Within r²SCAN+rVV10, HfCl4 adsorbed on a full inhibitor layer of benzaldehyde (bound by benzaldehyde → C7H5O* + ½ H2; 2.0 per nm²) on clean W(110) surface (slab cell with a surface area of 1.48 nm²) (remark: the inhibitors move aside, over an unknown barrier) is found to have a shortest distance from the molecule's Cl to the surface's W of 2.64 Å, a shortest distance from the molecule's Hf to an inhibitor's O of 2.03 Å, a Δz of the precursor's Hf from the undisturbed layer's top heavy atom, positive above it of 1.5 Å and a Bader charge of the adsorbate of -0.09 e.